Computed values

- (10-1) Rb5Cu5O8(O2)2 surface in C2/m, #12: r2SCAN+U γ_surf 0.19 J/m2